Relaxed structures from a DFT study of Cr on Au's site at the 1/2⟨110⟩ 60° dislocation in Au (Fm-3m)

They can include metastable forms and reference structures, such as a clean host or a free molecule. Learned potentials proposed many of the starting structures, and made any amorphous part.

The defect in the dipole's cell (Au629Cr, net moment 4 μB), relaxed in PBEsol with the first 426 atoms held:
630
Lattice="43.9403 0 -0.7218 1.2405 28.2963 0.7132 0 0 8.6613" pbc="T T T"
Au 36.045 0.956 -0.277
Au 20.598 1.246 -0.286
Au 27.482 3.318 -0.309
Au 32.586 3.256 -0.284
Au 22.343 3.484 -0.265
Au 42.462 10.467 -0.264
Au 44.093 12.923 -0.321
Au 37.706 3.279 -0.156
Au 29.203 5.614 -0.243
Au 34.266 5.583 -0.192
Au 24.117 5.735 -0.234
Au 30.933 7.942 -0.177
Au 25.957 8.037 -0.189
Au 40.888 8.031 -0.162
Au 37.557 10.347 -0.157
Au 39.202 12.779 -0.186
Au 40.848 15.215 -0.201
Au 42.473 17.647 -0.219
Au 41.219 1.049 -0.068
Au 39.33 5.637 -0.109
Au 35.922 7.942 -0.146
Au 42.842 3.41 -0.025
Au 3.418 10.666 0.269
Au 1.867 8.208 0.388
Au 1.799 15.387 0.369
Au 20.11 27.293 0.397
Au 40.818 26.998 0.543
Au 42.774 22.468 0.58
Au 0.494 5.775 0.713
Au 44.384 24.811 0.692
Au 2.457 1.239 0.805
Au 4.097 3.591 0.917
Au 7.662 1.351 1.085
Au 30.035 3.273 1.136
Au 18.012 1.334 1.193
Au 12.848 1.4 1.218
Au 35.143 3.259 1.212
Au 24.919 3.391 1.15
Au 19.751 3.582 1.217
Au 31.735 5.588 1.218
Au 26.666 5.664 1.198
Au 21.545 5.822 1.233
Au 5.761 5.899 1.224
Au 43.357 8.107 1.224
Au 40.011 10.398 1.245
Au 41.647 12.837 1.196
Au 43.294 15.285 1.17
Au 38.634 0.983 1.28
Au 9.334 3.659 1.262
Au 14.542 3.7 1.284
Au 36.798 5.597 1.295
Au 16.305 5.97 1.303
Au 33.429 7.931 1.283
Au 28.44 7.978 1.257
Au 38.409 7.977 1.301
Au 23.492 8.119 1.263
Au 18.646 8.322 1.307
Au 41.597 20.023 1.274
Au 43.805 1.14 1.448
Au 40.27 3.332 1.357
Au 41.872 5.698 1.374
Au 11.007 5.981 1.366
Au 9.122 8.33 1.445
Au 13.89 8.419 1.369
Au 20.42 10.669 1.357
Au 15.572 10.831 1.417
Au 10.721 10.801 1.496
Au 12.356 13.234 1.533
Au 17.24 13.196 1.471
Au 18.917 15.545 1.533
Au 4.005 22.616 1.545
Au 2.067 27.171 1.468
Au 5.866 10.718 1.619
Au 7.485 13.149 1.627
Au 9.132 15.587 1.625
Au 14.023 15.634 1.564
Au 10.79 18.008 1.618
Au 15.715 18.008 1.606
Au 7.477 20.34 1.625
Au 12.456 20.394 1.639
Au 9.081 22.722 1.625
Au 5.604 24.982 1.56
Au 7.237 27.334 1.633
Au 4.296 8.295 1.67
Au 4.246 15.476 1.737
Au 5.88 17.917 1.686
Au 2.531 20.204 1.712
Au 17.445 20.357 1.665
Au 14.144 22.739 1.703
Au 10.732 25.063 1.705
Au 0.971 10.565 1.813
Au 2.598 13.026 1.765
Au 0.98 17.745 1.847
Au 15.841 25.058 1.786
Au 12.407 27.382 1.825
Au 17.54 27.356 1.858
Au 41.772 24.726 1.986
Au 43.414 27.073 2.108
Au 1.488 3.501 2.22
Au 3.093 5.848 2.314
Au 5.052 1.319 2.366
Au 36.045 0.956 2.61
Au 20.598 1.246 2.601
Au 10.262 1.38 2.627
Au 27.482 3.318 2.578
Au 32.586 3.256 2.603
Au 22.343 3.484 2.622
Au 6.723 3.623 2.591
Au 29.203 5.614 2.644
Au 42.462 10.467 2.623
Au 44.093 12.923 2.566
Au 44.024 20.101 2.555
Au 15.429 1.388 2.66
Au 37.706 3.279 2.731
Au 11.938 3.695 2.737
Au 17.148 3.66 2.698
Au 34.266 5.583 2.695
Au 24.117 5.735 2.653
Au 18.942 5.908 2.709
Au 30.933 7.942 2.711
Au 35.922 7.942 2.741
Au 25.957 8.037 2.698
Au 40.888 8.031 2.725
Au 21.054 8.219 2.725
Au 37.557 10.347 2.73
Au 39.202 12.779 2.701
Au 40.848 15.215 2.687
Au 42.473 17.647 2.668
Au 41.219 1.049 2.819
Au 39.33 5.637 2.779
Au 8.383 5.939 2.796
Au 13.651 5.997 2.784
Au 11.514 8.386 2.846
Au 16.263 8.397 2.781
Au 17.998 10.77 2.828
Au 42.842 3.41 2.863
Au 13.146 10.839 2.897
Au 19.678 13.114 2.891
Au 14.798 13.238 2.943
Au 1.439 22.538 2.922
Au 3.031 24.902 2.941
Au 6.713 8.3 2.967
Au 8.297 10.752 2.992
Au 9.92 13.196 3.019
Au 11.576 15.624 3.033
Au 16.472 15.608 2.99
Au 18.173 17.963 3.049
Au 6.548 22.679 3.028
Au 4.653 27.264 2.984
Au 5.044 13.1 3.134
Au 6.69 15.538 3.118
Au 8.333 17.971 3.086
Au 13.252 18.023 3.052
Au 4.998 20.283 3.091
Au 9.963 20.378 3.069
Au 14.952 20.387 3.098
Au 11.613 22.74 3.112
Au 8.168 25.039 3.072
Au 3.418 10.666 3.156
Au 3.428 17.845 3.199
Au 16.676 22.719 3.165
Au 18.393 25.019 3.232
Au 13.289 25.069 3.204
Au 9.827 27.364 3.191
Au 1.867 8.208 3.275
Au 1.799 15.387 3.256
Au 20.11 27.293 3.284
Au 14.975 27.384 3.3
Au 40.818 26.998 3.43
Au 42.774 22.468 3.467
Au 0.494 5.775 3.6
Au 44.384 24.811 3.579
Au 2.457 1.239 3.692
Au 4.097 3.591 3.804
Au 7.662 1.351 3.972
Au 30.035 3.273 4.023
Au 24.919 3.391 4.037
Au 18.012 1.334 4.08
Au 12.848 1.4 4.105
Au 35.143 3.259 4.099
Au 19.751 3.582 4.104
Au 9.334 3.659 4.149
Au 31.735 5.588 4.105
Au 26.666 5.664 4.085
Au 21.545 5.822 4.12
Au 5.761 5.899 4.111
Au 28.44 7.978 4.144
Au 43.357 8.107 4.111
Au 40.011 10.398 4.132
Au 41.647 12.837 4.083
Au 43.294 15.285 4.057
Au 38.634 0.983 4.167
Au 40.27 3.332 4.244
Au 14.542 3.7 4.171
Au 36.798 5.597 4.182
Au 16.305 5.97 4.191
Au 33.429 7.931 4.17
Au 38.409 7.977 4.188
Au 23.492 8.119 4.15
Au 18.646 8.322 4.194
Au 20.42 10.669 4.245
Au 41.597 20.023 4.161
Au 43.805 1.14 4.335
Au 41.872 5.698 4.261
Au 11.007 5.981 4.253
Au 9.122 8.33 4.332
Au 13.89 8.419 4.257
Au 15.572 10.831 4.304
Au 10.721 10.801 4.383
Au 12.356 13.234 4.42
Au 17.24 13.196 4.358
Au 18.917 15.545 4.42
Au 4.005 22.616 4.433
Au 5.604 24.982 4.447
Au 2.067 27.171 4.355
Au 5.866 10.718 4.506
Au 7.485 13.149 4.514
Au 9.132 15.587 4.512
Au 14.023 15.634 4.451
Au 10.79 18.008 4.505
Au 15.715 18.008 4.493
Au 7.477 20.34 4.512
Au 12.456 20.394 4.526
Au 9.081 22.722 4.512
Au 7.237 27.334 4.52
Au 4.296 8.295 4.557
Au 4.246 15.476 4.624
Au 5.88 17.917 4.573
Au 2.531 20.204 4.599
Au 17.445 20.357 4.552
Au 14.144 22.739 4.59
Au 10.732 25.063 4.592
Au 0.971 10.565 4.7
Au 2.598 13.026 4.652
Au 0.98 17.745 4.734
Au 15.841 25.058 4.673
Au 12.407 27.382 4.712
Au 17.54 27.356 4.746
Au 41.772 24.726 4.873
Au 43.414 27.073 4.996
Au 1.488 3.501 5.107
Au 3.093 5.848 5.201
Au 5.052 1.319 5.253
Au 44.024 20.101 5.442
Au 36.045 0.956 5.497
Au 20.598 1.246 5.488
Au 10.262 1.38 5.514
Au 15.429 1.388 5.547
Au 27.482 3.318 5.465
Au 32.586 3.256 5.49
Au 22.343 3.484 5.51
Au 6.723 3.623 5.478
Au 29.203 5.614 5.531
Au 24.117 5.735 5.54
Au 42.462 10.467 5.51
Au 44.093 12.923 5.453
Au 37.706 3.279 5.618
Au 11.938 3.695 5.624
Au 17.148 3.66 5.586
Au 34.266 5.583 5.582
Au 18.942 5.908 5.596
Au 30.933 7.942 5.598
Au 35.922 7.942 5.628
Au 25.957 8.037 5.586
Au 40.888 8.031 5.612
Au 21.054 8.219 5.612
Au 37.557 10.347 5.617
Au 39.202 12.779 5.588
Au 40.848 15.215 5.574
Au 42.473 17.647 5.555
Au 41.219 1.049 5.706
Au 39.33 5.637 5.666
Au 8.383 5.94 5.683
Au 13.651 5.997 5.671
Au 11.514 8.386 5.733
Au 16.263 8.397 5.668
Au 17.998 10.77 5.715
Au 42.842 3.41 5.75
Au 13.145 10.839 5.784
Au 19.678 13.114 5.778
Au 14.798 13.238 5.83
Au 1.439 22.538 5.809
Au 3.031 24.902 5.828
Au 6.713 8.3 5.855
Au 8.297 10.752 5.879
Au 9.92 13.196 5.906
Au 11.576 15.624 5.92
Au 16.472 15.608 5.877
Au 13.252 18.023 5.939
Au 18.173 17.963 5.936
Au 6.548 22.679 5.916
Au 4.653 27.264 5.871
Au 3.418 10.666 6.043
Au 5.044 13.1 6.021
Au 6.69 15.538 6.005
Au 8.333 17.971 5.973
Au 4.998 20.283 5.978
Au 9.963 20.378 5.956
Au 14.952 20.387 5.985
Au 11.613 22.74 5.999
Au 8.168 25.039 5.959
Au 1.799 15.387 6.143
Au 3.428 17.845 6.086
Au 16.676 22.719 6.052
Au 18.393 25.019 6.119
Au 13.289 25.069 6.091
Au 9.827 27.364 6.078
Au 1.867 8.208 6.162
Au 20.11 27.293 6.171
Au 14.975 27.384 6.187
Au 40.818 26.998 6.317
Au 42.774 22.468 6.354
Au 0.494 5.775 6.487
Au 44.384 24.811 6.466
Au 2.457 1.239 6.579
Au 4.097 3.591 6.692
Au 7.662 1.351 6.859
Au 30.035 3.273 6.91
Au 24.919 3.391 6.925
Au 43.294 15.285 6.944
Au 18.012 1.334 6.968
Au 12.848 1.4 6.992
Au 35.143 3.259 6.987
Au 19.751 3.582 6.991
Au 9.334 3.659 7.037
Au 31.735 5.588 6.992
Au 26.666 5.664 6.973
Au 21.545 5.822 7.007
Au 5.761 5.899 6.998
Au 28.44 7.978 7.031
Au 23.492 8.119 7.038
Au 43.357 8.107 6.999
Au 40.011 10.398 7.019
Au 41.647 12.837 6.971
Au 41.597 20.023 7.048
Au 38.634 0.983 7.053
Au 40.27 3.332 7.131
Au 14.542 3.7 7.058
Au 36.798 5.597 7.069
Au 41.872 5.698 7.149
Au 11.007 5.981 7.14
Au 16.305 5.97 7.078
Au 33.429 7.931 7.057
Au 38.409 7.977 7.075
Au 18.646 8.322 7.081
Au 13.89 8.419 7.144
Au 20.42 10.669 7.131
Au 43.805 1.14 7.223
Au 9.122 8.33 7.219
Au 15.572 10.831 7.191
Au 17.24 13.196 7.245
Au 2.067 27.171 7.242
Au 10.721 10.801 7.27
Au 12.356 13.234 7.307
Au 18.917 15.545 7.307
Au 14.023 15.634 7.338
Au 4.005 22.616 7.32
Au 5.604 24.982 7.334
Au 4.296 8.295 7.444
Au 5.866 10.718 7.393
Au 7.485 13.149 7.402
Au 9.132 15.587 7.399
Au 10.79 18.008 7.392
Au 15.715 18.008 7.38
Au 7.477 20.34 7.399
Au 12.456 20.394 7.413
Au 17.445 20.357 7.439
Au 9.081 22.722 7.399
Au 7.237 27.334 7.407
Au 2.598 13.026 7.539
Au 4.246 15.476 7.511
Au 5.88 17.917 7.461
Au 2.531 20.204 7.486
Au 14.144 22.739 7.477
Au 10.732 25.063 7.479
Au 0.971 10.565 7.586
Au 0.98 17.745 7.621
Au 15.841 25.058 7.56
Au 12.407 27.382 7.599
Au 17.54 27.356 7.633
Au 41.772 24.726 7.76
Au 43.414 27.073 7.883
Au 1.488 3.502 7.994
Au 5.052 1.319 8.14
Au 3.093 5.848 8.088
Au 44.024 20.101 8.33
Au 10.262 1.38 8.401
Au 15.429 1.388 8.434
Au 6.723 3.623 8.365
Au 11.938 3.695 8.511
Au 17.148 3.66 8.472
Au 18.942 5.908 8.483
Au 21.054 8.219 8.499
Au 8.383 5.939 8.569
Au 13.651 5.997 8.558
Au 11.514 8.386 8.62
Au 16.263 8.397 8.555
Au 17.998 10.77 8.602
Au 6.713 8.3 8.741
Au 13.146 10.839 8.671
Au 19.678 13.114 8.665
Au 14.798 13.238 8.717
Au 1.439 22.538 8.695
Au 3.031 24.902 8.715
Au 8.297 10.752 8.766
Au 9.92 13.196 8.793
Au 11.576 15.624 8.807
Au 16.472 15.608 8.764
Au 13.252 18.023 8.826
Au 18.173 17.963 8.823
Au 9.963 20.378 8.843
Au 6.548 22.679 8.802
Au 8.168 25.039 8.846
Au 4.653 27.264 8.757
Au 5.044 13.1 8.908
Au 6.69 15.538 8.892
Au 8.333 17.971 8.86
Au 4.998 20.283 8.865
Au 14.952 20.387 8.872
Au 11.613 22.74 8.886
Au 16.676 22.719 8.939
Au 3.428 17.845 8.973
Au 18.393 25.019 9.006
Au 13.289 25.069 8.977
Au 9.827 27.364 8.965
Au 14.975 27.384 9.074
Au 30.897 0.941 -0.379
Au 25.765 1.045 -0.359
Au 32.636 10.305 -0.127
Au 27.719 10.38 -0.125
Au 29.419 12.735 -0.063
Au 34.316 12.697 -0.103
Au 35.973 15.123 -0.088
Au 37.598 17.568 -0.06
Au 24.542 12.899 -0.034
Au 31.093 15.101 -0.012
Au 26.222 15.249 0.038
Au 32.758 17.477 0.032
Au 39.178 20.024 -0.029
Au 21.356 15.454 0.075
Au 27.918 17.622 0.102
Au 23.058 17.795 0.145
Cr 29.658 19.92 0.139
Au 34.381 19.932 0.083
Au 32.158 22.321 0.145
Au 37.479 22.381 0.122
Au 24.863 20.131 0.197
Au 19.936 20.301 0.223
Au 26.913 22.442 0.214
Au 33.908 24.614 0.185
Au 28.725 24.663 0.223
Au 21.756 22.605 0.27
Au 39.142 24.697 0.317
Au 23.526 24.861 0.302
Au 30.44 26.939 0.264
Au 35.599 26.935 0.289
Au 25.274 27.098 0.323
Au 33.464 0.94 1.092
Au 28.333 0.977 1.065
Au 23.184 1.143 1.117
Au 30.173 10.327 1.318
Au 35.1 10.312 1.309
Au 25.276 10.457 1.324
Au 36.76 12.732 1.305
Au 38.408 15.169 1.305
Au 40.026 17.601 1.316
Au 31.867 12.696 1.364
Au 26.978 12.807 1.393
Au 22.111 13.008 1.427
Au 33.536 15.087 1.399
Au 35.177 17.517 1.436
Au 28.655 15.162 1.455
Au 23.788 15.346 1.501
Au 30.324 17.532 1.503
Au 31.991 19.9 1.537
Au 36.77 19.991 1.488
Au 25.484 17.688 1.569
Au 20.621 17.889 1.6
Au 27.299 20.034 1.593
Au 29.538 22.315 1.598
Au 34.845 22.338 1.557
Au 31.309 24.617 1.645
Au 22.41 20.224 1.659
Au 40.106 22.421 1.677
Au 24.321 22.521 1.691
Au 19.211 22.673 1.724
Au 36.526 24.658 1.653
Au 26.116 24.763 1.707
Au 33.017 26.919 1.702
Au 27.862 26.999 1.73
Au 20.952 24.951 1.775
Au 38.203 26.967 1.825
Au 22.688 27.201 1.807
Au 30.898 0.942 2.507
Au 25.764 1.049 2.526
Au 32.636 10.303 2.76
Au 27.719 10.379 2.762
Au 22.844 10.557 2.781
Au 29.419 12.734 2.822
Au 34.315 12.697 2.784
Au 35.973 15.122 2.8
Au 37.598 17.568 2.828
Au 24.542 12.897 2.852
Au 31.094 15.095 2.875
Au 26.218 15.237 2.924
Au 32.748 17.485 2.92
Au 39.182 20.024 2.855
Au 21.355 15.454 2.962
Au 27.899 17.576 2.991
Au 23.057 17.793 3.032
Au 29.653 19.927 3.001
Au 34.384 19.932 2.971
Au 32.212 22.322 3.031
Au 37.483 22.382 3.008
Au 24.857 20.129 3.085
Au 19.931 20.3 3.108
Au 26.916 22.43 3.101
Au 33.923 24.624 3.072
Au 28.717 24.667 3.112
Au 21.756 22.604 3.158
Au 39.144 24.697 3.204
Au 23.525 24.861 3.189
Au 30.439 26.94 3.15
Au 35.603 26.939 3.176
Au 25.273 27.098 3.21
Au 33.464 0.94 3.979
Au 28.334 0.976 3.952
Au 23.184 1.144 4.004
Au 30.173 10.326 4.205
Au 35.099 10.313 4.196
Au 25.275 10.455 4.211
Au 36.76 12.731 4.192
Au 38.408 15.169 4.192
Au 40.027 17.601 4.203
Au 31.867 12.69 4.252
Au 26.976 12.8 4.281
Au 22.11 13.008 4.314
Au 28.654 15.145 4.346
Au 33.534 15.088 4.285
Au 35.173 17.519 4.321
Au 23.787 15.345 4.388
Au 30.325 17.503 4.402
Au 32.009 19.902 4.446
Au 36.781 19.99 4.373
Au 34.859 22.339 4.446
Au 25.479 17.685 4.457
Au 20.622 17.889 4.488
Au 27.275 20.025 4.499
Au 22.399 20.223 4.546
Au 29.554 22.347 4.503
Au 31.317 24.62 4.527
Au 36.531 24.661 4.54
Au 40.108 22.42 4.565
Au 24.32 22.52 4.577
Au 19.209 22.672 4.612
Au 26.117 24.762 4.592
Au 33.018 26.921 4.59
Au 27.857 27.008 4.617
Au 20.952 24.951 4.661
Au 38.205 26.967 4.713
Au 22.688 27.202 4.694
Au 30.897 0.941 5.395
Au 25.764 1.048 5.417
Au 32.636 10.302 5.649
Au 27.718 10.377 5.65
Au 22.844 10.558 5.668
Au 29.419 12.73 5.712
Au 34.315 12.698 5.671
Au 24.542 12.898 5.74
Au 35.973 15.123 5.686
Au 37.597 17.569 5.713
Au 39.182 20.025 5.747
Au 31.093 15.095 5.763
Au 26.218 15.238 5.813
Au 21.356 15.454 5.85
Au 32.748 17.486 5.81
Au 27.901 17.577 5.873
Au 23.058 17.795 5.921
Au 29.648 19.933 5.942
Au 34.385 19.932 5.855
Au 32.212 22.324 5.916
Au 37.482 22.382 5.896
Au 24.857 20.131 5.969
Au 19.932 20.301 6
Au 26.911 22.433 5.982
Au 21.756 22.604 6.044
Au 33.924 24.625 5.96
Au 28.717 24.665 5.996
Au 30.438 26.939 6.038
Au 39.144 24.697 6.091
Au 23.526 24.861 6.075
Au 35.604 26.939 6.064
Au 25.273 27.099 6.097
Au 28.333 0.977 6.839
Au 33.465 0.939 6.867
Au 23.184 1.143 6.891
Au 30.173 10.326 7.093
Au 35.1 10.313 7.083
Au 25.276 10.457 7.099
Au 31.866 12.695 7.138
Au 36.76 12.732 7.079
Au 38.408 15.169 7.079
Au 40.026 17.602 7.09
Au 26.977 12.805 7.169
Au 22.111 13.008 7.201
Au 33.535 15.087 7.171
Au 28.654 15.156 7.235
Au 35.177 17.518 7.207
Au 23.789 15.348 7.276
Au 30.323 17.528 7.301
Au 25.487 17.692 7.346
Au 36.77 19.991 7.26
Au 34.845 22.338 7.336
Au 20.622 17.889 7.375
Au 31.993 19.906 7.353
Au 27.301 20.043 7.406
Au 22.411 20.225 7.433
Au 29.532 22.313 7.41
Au 31.307 24.616 7.41
Au 36.526 24.658 7.428
Au 40.106 22.42 7.452
Au 24.321 22.521 7.464
Au 19.211 22.673 7.499
Au 26.116 24.763 7.479
Au 20.953 24.951 7.548
Au 33.017 26.919 7.477
Au 27.862 26.998 7.504
Au 38.202 26.967 7.6
Au 22.688 27.201 7.581
Au 22.844 10.557 8.555
